[rev-vdW-DF2] clean Si(001)-2×1, band of the rock of AsH2 bonded to Si (one mode per cell) at the reacting site after the step AsH3(g) → AsH2* + H* (at neighbouring atoms of two dimers in one row (bare Si and bare Ge)), 2.4 nm² cell (remark: not checked against measurements; the product may have lower forms): IR intensity per cell with the field normal to the surface = 2.3 km/mol
[r2SCAN+rVV10] α-cristobalite SiO2(101) with a single-silanol density of 4.9 nm⁻², band of the Hf-O stretch of OH bonded to Hf (the 3rd highest in wavenumber of 3 such; 2 modes per cell) at the reacting site before the step Hf-O-H* + HfCl4 → Hf-O-HfCl3* + HCl (earlier: HfCl4 binds at O-H and loses Cl as HCl, then H2O replaces the grafted group's Cl with OH, releasing HCl (three times)), computational cell 1.6 nm² in area (remark: not checked against measurements): IR intensity per cell with the field normal to the surface = 14 km/mol